[PBE] AlBa2Co2 (space group C2): ΔEf = 0.2 eV per atom